DFT results

HSE06 on r2SCAN geometries predicts that a Ga atom (bonded to 4 O; to 5 O without the defect; 2.13 Å from the defect) at an O vacancy holding one H (charge +1; as H on metal; the missing O was bonded to 3 Ga; nearest metals Ga at 1.9 Å, Ga at 2.0 Å, Ga at 2.1 Å, Ga at 3.0 Å and Ga at 3.5 Å) in gallium zinc oxide (amorphous, 5 Ga per 1 Zn) (remark: such values missed their lab check; a learned potential made the glass) has a gallium-71 quadrupolar coupling C_Q of -22.9 MHz.